First-principles data

TASK gives an O vacancy with added 2 H near the interface of monoclinic HfO2(001) on amorphous SiO2 (0.5 Å into the monoclinic HfO2 from interface 2) (remark: one site in one model; a metastable level in HSE06; a nearby site is lower; a lower state of another sort isn't counted; the same calculation in HSE06 missed its lab check) an E(+2/+1) − E<sub>v</sub>, m-HfO<sub>2</sub> of 3.79 eV.